DFT results

monoclinic SrFe2(SO3)4 (P2/m) was studied in r2SCAN+U, where its second-order elastic constant C11 equals 80.5 GPa, its second-order elastic constant C12 equals 32.1 GPa, its second-order elastic constant C13 equals 27.5 GPa, its second-order elastic constant C22 equals 184 GPa, its second-order elastic constant C23 equals 34.9 GPa and its second-order elastic constant C33 equals 82.7 GPa.
orthorhombic Na4P3 (Cmcm) was studied in r2SCAN meta-GGA, where its ε1 at 633 nm equals 4.2 and its Im(ε) at 633 nm equals 2.4.
cubic ZrFe4Sb (F-43m) was studied in r2SCAN meta-GGA, where its μ_0M_s equals 1.19 T and its spin polarisation P(EF) equals -88 %.
Within r2SCAN meta-GGA, trigonal CaRhAsO6 (P-31c) is found to have a formation enthalpy of -1.62 eV atom⁻¹.